Calculated properties

Nb3CN2 [Immm, #71] | rev-vdW-DF2 (remark: doubtful: it includes the strain energy of another functional's geometry) | formation energy -1.0 eV/atom